Simulation summary

bare Mo(110) substrate, ordered monolayer of the carboxylic acid C19H38O2 (R-COOH → RCOO* + ½ H2, R = octadecyl), 3.58 × 10¹⁴ molecules/cm², 1 per cell by rev-vdW-DF2 (remark: a carboxylate has bent over, and binds through its carbon too) → number of gauche bonds in the tails 0 per cell, mean number of bonds to the surface 6 per molecule, mean bond length from the molecule's O to the surface's Mo 2.19 Å, mean bond length from the molecule's C to the surface's Mo 2.44 Å
bare Cu2O(111), ordered monolayer of the phosphonic acid C11H26NO3P (R-PO(OH)2 → RPO3H* + H*, R = 11-aminoundecyl, H* on a surface anion), 4.84 molecules per nm², 3 per cell by rev-vdW-DF2 (remark: a non-stoichiometric surface may be more stable; not every molecule is bonded to the surface; protons moved, so the layer isn't quite the equation's product; includes a rearrangement of the surface) → number of gauche bonds in the tails 0 per cell, mean number of bonds to the surface 0.67 per molecule, mean bond length from the molecule's O to the surface's Cu 1.89 Å
Al2O3(0001) (α phase, clean surface), ordered monolayer of the carboxylic acid C5H10O2 (R-COOH → RCOO* + H*, R = butyl, H* on a surface anion), 3.41 × 10¹⁴ molecules/cm², 2 per cell by rev-vdW-DF2 (remark: a surface atom has sunk, which raises the work function, and another form may be as low) → number of gauche bonds in the tails 0 per cell, mean number of bonds to the surface 1 per molecule, mean bond length from the molecule's O to the surface's Al 1.79 Å
bare Ru(0001) substrate, ordered monolayer of the thiol C12H26S (R-SH → RS* + ½ H2, R = dodecyl), 5.29 × 10¹⁴ molecules/cm², 1 per cell by rev-vdW-DF2 → number of gauche bonds in the tails 0 per cell, mean number of bonds to the surface 3 per molecule, mean bond length from the molecule's S to the surface's Ru 2.34 Å
bare monoclinic HfO2(001), ordered monolayer of the carboxylic acid C11H5F17O2 (R-COOH → RCOO* + H*, R = 1H,1H,2H,2H-perfluorodecyl, H* on a surface anion), 1.9 molecules per nm², 1 per cell by rev-vdW-DF2 (remark: includes a rearrangement of the surface) → number of gauche bonds in the tails 0 per cell, mean number of bonds to the surface 2 per molecule, mean bond length from the molecule's O to the surface's Hf 2.17 Å
bare Ag(111) substrate, ordered monolayer of the thiol C6H5F9S (R-SH → RS* + ½ H2, R = 1H,1H,2H,2H-perfluorohexyl), 2.32 × 10¹⁴ molecules/cm², 1 per cell by rev-vdW-DF2 (remark: without the metal adatoms that real thiolates bind) → number of gauche bonds in the tails 0 per cell, mean number of bonds to the surface 2 per molecule, mean bond length from the molecule's S to the surface's Ag 2.53 Å
bare (100)-oriented TiN surface, ordered monolayer of the alkyne C10H18 (R-C≡CH → RCC* + ½ H2, R = octyl), 3.74 × 10¹⁴ molecules/cm², 1 per cell by rev-vdW-DF2 → number of gauche bonds in the tails 0 per cell, mean number of bonds to the surface 1 per molecule, bond length from the molecule's C to the surface's Ti 2.07 Å
(2×1) phase of H on Si(100) with all dimers doubly occupied (one H per dimer atom), ordered monolayer of the alkene C13H24 (Si-H* + R-CH=CH2 → Si-CH2CH2R*, R = undec-10-enyl), 3.38 × 10¹⁴ molecules/cm², 2 per cell by rev-vdW-DF2 → number of gauche bonds in the tails 0 per cell, mean number of bonds to the surface 1 per molecule, mean bond length from the molecule's C to the surface's Si 1.92 Å
bare Cu(100) substrate, ordered monolayer of the amine C4H11N (R-NH2 → RNH2*, R = butyl), 5.26 × 10¹⁴ molecules/cm², 2 per cell by rev-vdW-DF2 → number of gauche bonds in the tails 0 per cell, mean number of bonds to the surface 1 per molecule, mean bond length from the molecule's N to the surface's Cu 2.18 Å
clean monoclinic ZrO2(-111), ordered monolayer of the sulfonic acid C12H26O3S (R-SO3H → RSO3* + H*, R = dodecyl, H* on a surface anion), 2.25 × 10¹⁴ molecules/cm², 1 per cell by rev-vdW-DF2 → number of gauche bonds in the tails 0 per cell, mean number of bonds to the surface 2 per molecule, mean bond length from the molecule's O to the surface's Zr 2.25 Å
bare (101) surface of anatase TiO2, ordered monolayer of the carboxylic acid C11H5F17O2 (R-COOH → RCOO* + H*, R = 1H,1H,2H,2H-perfluorodecyl, H* on a surface anion), 2.58 × 10¹⁴ molecules/cm², 1 per cell by rev-vdW-DF2 → number of gauche bonds in the tails 0 per cell, mean number of bonds to the surface 2 per molecule, mean bond length from the molecule's O to the surface's Ti 2.08 Å
bare Ir(111), ordered monolayer of the carboxylic acid C19H38O2 (R-COOH → RCOO* + ½ H2, R = octadecyl), 3.93 molecules per nm², 1 per cell by rev-vdW-DF2 → number of gauche bonds in the tails 0 per cell, mean number of bonds to the surface 2 per molecule, mean bond length from the molecule's O to the surface's Ir 2.12 Å
bare W(110) substrate, ordered monolayer of the thiol C6H5F9S (R-SH → RS* + ½ H2, R = 1H,1H,2H,2H-perfluorohexyl), 3.54 × 10¹⁴ molecules/cm², 1 per cell by rev-vdW-DF2 → number of gauche bonds in the tails 0 per cell, mean number of bonds to the surface 4 per molecule, mean bond length from the molecule's S to the surface's W 2.63 Å
bare Au(111), ordered monolayer of the phosphonic acid C8H19O3P (R-PO(OH)2 → RPO3H* + ½ H2, R = octyl), 4.58 molecules per nm², 1 per cell by rev-vdW-DF2 (remark: without the herringbone reconstruction) → number of gauche bonds in the tails 0 per cell, mean number of bonds to the surface 2 per molecule, mean bond length from the molecule's O to the surface's Au 2.27 Å
clean monoclinic WO3(001), ordered monolayer of the thiol C8H18S (R-SH → RS* + H*, R = octyl, H* on a surface anion), 1.84 × 10¹⁴ molecules/cm², 1 per cell by rev-vdW-DF2 (remark: protons moved, so the layer isn't quite the equation's product) → number of gauche bonds in the tails 0 per cell, mean number of bonds to the surface 1 per molecule, bond length from the molecule's S to the surface's W 2.79 Å
β-Si3N4(0001) with surface densities of 6.0 nm⁻² for OH and 6.0 nm⁻² for NH, ordered monolayer of the aminosilane C16H37NSi (O-H* + R-SiMe2(NMe2) → O-SiMe2R* + HNMe2, R = dodecyl), 2 × 10¹⁴ molecules/cm², 1 per cell by rev-vdW-DF2 → number of gauche bonds in the tails 0 per cell, mean number of bonds to the surface 1 per molecule, bond length from the molecule's Si to the surface's O 1.69 Å